DFT results

We ran r2SCAN on the (001) surface of LaAu6 in C2/c (8.9 Å film) and found that its work function φ is 4.78 eV.

We ran SOGGA on the (11-20) surface of CsScS2 in P63/mmc (5.7 Å film) and found that its CBM depth below vacuum is 2.26 eV.

We ran r2SCAN on LaZr8 in I4/mmm and found that its atomic volume is 24.3 Å³ per atom.

We ran PET-OMat-S (machine-learned potential) on the (11-20) surface of Ru2Co3Ni2 in R3m (5.1 Å film) and found that its surface energy σ is 2.40 J/m².

When Ca<sub>2</sub>HfZrSb<sub>4</sub> in No. 10 is calculated with r2SCAN, the unit-cell edge length a is 7.311 Å, the lattice parameter b is 4.216 Å and the cell length c is 7.697 Å.

We ran vdW-DF-cx on the (100) surface of Pd<sub>2</sub>Zn<sub>3</sub>Al<sub>2</sub> in No. 12 (film thickness 8.7 Å) and found that its near-Fermi-level density of states (DOS, window half-width ≈ 0.2 eV) is 0.350 states/eV per atom.

When a Co-on-Ni substitution (site 3 of 3) in WNi<sub>7</sub> in No. 187 (1 out of 21) is calculated with vdW-DF-cx, the near-Fermi-level density of states (DOS, window half-width ≈ 0.4 eV) is 1.340 states/eV per atom.

When MoPt<sub>6</sub>Pd in No. 123 is calculated with r2SCAN, the unit-cell edge length a is 3.930 Å and the cell length c is 7.857 Å.

When the (100) surface of Rb2CrCl4 in I4/mmm (12.4 Å film) is calculated with HSE12s, the E<sub>vac</sub> − E<sub>VBM</sub> is 3.79 eV.

When the neutral Ga self-interstitial in Ba<sub>6</sub>GaSb<sub>2</sub> in No. 157 (simulation box of 27 atoms) is calculated with r2SCAN, the near-Fermi-level density of states (DOS, window half-width ≈ 0.4 eV) is 0.648 states/eV per atom.

We ran v2-sregTM on a P-on-O substitution in YCu<sub>3</sub>O<sub>4</sub> in No. 223 (1 out of 16) and found that its near-Fermi-level density of states (DOS, window half-width ≈ 0.4 eV) is 0.388 states/eV per atom.

We ran PET-OMat-S+D3(BJ) (machine-learned potential) on the (100) surface of RbSrSb in No. 129 (film thickness 5.6 Å) and found that its surface energy σ is 0.40 J/m².

We ran LDA on a neutral H interstitial defect in Pd<sub>4</sub>AuAl in No. 12 (36-atom supercell, elemental reference states) (remark: doubtful: it includes the strain energy of another functional's geometry) and found that its defect formation energy is -0.41 eV.

When CaCuF<sub>5</sub> in No. 2 is calculated with HSE06 (remark: not the ground state; doubtful), the highest spin magnetic moment among all atomic sites is 1.343 μ_B.

When the (11-20) surface of La<sub>3</sub>P<sub>2</sub>S in No. 164 (film thickness 4.2 Å) is calculated with HSE06, the calculated band gap is 0.00 eV.

When a 2D sheet of TaMo<sub>2</sub>S<sub>6</sub> is calculated with LDA, the near-Fermi-level density of states (DOS, window half-width ≈ 0.4 eV) is 0.320 states/eV per atom.

When the neutral Ti vacancy (site 2 of 2) in Zr<sub>4</sub>Ti<sub>3</sub>N<sub>7</sub> in No. 2 (28-atom supercell, elemental reference states) is calculated with r2SCAN+SOC (remark: doubtful: it includes the strain energy of another functional's geometry), the defect formation energy is 2.91 eV.

When Zn<sub>4</sub>SeS<sub>2</sub>Te in No. 82 is calculated with PBEsol, the longitudinal wave speed c<sub>L</sub> in a polycrystal is 4.619 km/s, the v<sub>t</sub> (polycrystal) is 2.443 km/s and the Debye temperature derived from elastic moduli is 290.6 K.

We ran r2SCAN on the (010) surface of CoCu<sub>5</sub>Al<sub>4</sub> in No. 12 (film thickness 4.0 Å) and found that its mean nearest-neighbour (NN) spacing is 2.476 Å, its slab thickness between the outermost nuclei is 2.276 Å and its shortest interatomic distance is 2.430 Å.

When a Mo-on-Zr substitution in Zr<sub>2</sub>V<sub>3</sub>Al in No. 166 (Mo doping level: 12.5%) is calculated with vdW-DF-cx, the near-Fermi-level density of states (DOS, window half-width ≈ 0.4 eV) is 1.385 states/eV per atom.

We ran r2SCAN on a Ga-on-Zn substitution (6-fold site) in Cu<sub>2</sub>ZnO<sub>4</sub> in No. 160 (1 out of 4) and found that its near-Fermi-level density of states (DOS, window half-width ≈ 0.4 eV) is 0.734 states/eV per atom.

When Sc2CrH6 in Fm-3m is calculated with PET-OMat-S+D3(BJ) (machine-learned potential), the longitudinal wave speed c<sub>L</sub> in a polycrystal is 7.439 km/s, the v<sub>t</sub> (polycrystal) is 4.380 km/s and the Debye temperature derived from elastic moduli is 737.1 K.

When a Co-on-Al substitution (site 3 of 3) in Sc<sub>2</sub>GaAl<sub>3</sub>N<sub>6</sub> in No. 99 (1 out of 12) is calculated with r2SCAN+rVV10, the energy of substitution is 3.26 eV.

When LaZnRhGe<sub>2</sub> in No. 119 is calculated with r2SCAN, the near-Fermi-level density of states (DOS, window half-width ≈ 0.4 eV) is 0.506 states/eV per atom.

We ran vdW-DF on a W-on-Mo substitution in HfMoSi in No. 157 (1 out of 9) and found that its near-Fermi-level density of states (DOS, window half-width ≈ 0.4 eV) is 0.863 states/eV per atom.

When Ti2Co3NiGe4 in C222 is calculated with PET-OMat-S (machine-learned potential), the bulk elastic modulus is 148 GPa.

We ran PBEsol on the (001) surface of Y<sub>6</sub>CoCu<sub>5</sub> in No. 71 (film thickness 14.4 Å) and found that its near-Fermi-level density of states (DOS, window half-width ≈ 0.2 eV) is 0.759 states/eV per atom.

We ran r2SCAN+rVV10 on Fe6In2Sn3Pb in Imm2 (remark: not the ground state; doubtful: it includes the strain energy of another functional's geometry) and found that its E<sub>form</sub> is 0.10 eV atom⁻¹.

We ran HSE12s on a Pt-on-Si substitution (site 4 of 5) in 15R-SiC (1 out of 35) and found that its calculated largest energy gap near the Fermi level is 0.927 eV, its calculated energy gap between occupied and unoccupied states is 0.613 eV, its net spin magnetisation per cell is 2 μ_B and its highest spin magnetic moment among all atomic sites is 0.659 μ_B. As measured, undoped SiC (15R, R3m) has a band gap of 3.0 eV (indirect).

When the (11-20) surface of MgYPt<sub>4</sub>Al<sub>2</sub> in No. 166 (film thickness 8.6 Å) is calculated with r2SCAN, the near-Fermi-level density of states (DOS, window half-width ≈ 0.2 eV) is 0.397 states/eV per atom.

When HfZrTi<sub>2</sub>Pd<sub>2</sub> in No. 139 is calculated with PBEsol, the near-Fermi-level density of states (DOS, window half-width ≈ 0.4 eV) is 0.759 states/eV per atom and the ΔH<sub>mix</sub> relative to ZrTiPd (P4/mmm) and HfTiPd (P4/mmm) is 0.458 meV/atom.

When Te substituting for P in Ti2PBi in P63/mmc (1 in 8) is calculated with SevenNet-0 (machine-learned potential), the energy of substitution is 0.96 eV.